Ba2ZrNbO6 (Fm-3m, #225), P = 2 GPa by TM -> density of states within about 0.2 eV of the Fermi energy 0.216 states/eV per atom
molybdenum mononitride (P6_3/mmc, #194) by HISS -> density of states within about 0.2 eV of the Fermi energy 0.246 states/eV per atom